MnRaTeO6 (space group P312) (pressure: 4 GPa) was studied in SCAN, where its mean atomic volume equals 14.5 Å3/atom. C4H10N4Te2 (space group P-1) (pressure: 4 GPa) was studied in r²SCAN+D3(BJ) (remark: doubtful), where its harmonic mean of the directional hole effective masses equals 1.170 mₑ. CrPdTe4 (space group P2/m) was studied in DFT-r2SCAN, where its average DOS within approximately ±0.2 eV of the Fermi level equals 0.359 states/eV per atom, its degree of spin polarisation around E_F equals 11.67 % and its highest spin magnetic moment among all atomic sites equals 3.154 μB. Within HISS, NiTl2Cl5 (space group I4mm) is found to have a highest spin magnetic moment among all atomic sites of 1.022 μB. Within DFT-r2SCAN, VMo2Si2 (space group P4/mbm) ((001) in-plane biaxial strain of +2.4%) is found to have an average DOS within approximately ±0.2 eV of the Fermi level of 0.778 states/eV per atom, an energy relative to the unstrained structure of 16.11 meV atom⁻¹ and a mean in-plane normal stress in the tension-positive convention of 7.750 GPa. ScV2 (space group P6/mmm) was studied in DFT-PBEsol, where its mean atomic volume equals 15.9 Å3/atom. Within DFT-r2SCAN, AlGaPSb (space group P2/m) is found to have a formation energy from the elements of -0.12 eV atom⁻¹. Within SCAN+rVV10, AgKCl3 (space group C2/c) is found to have a formation energy from the elements of -1.25 eV atom⁻¹.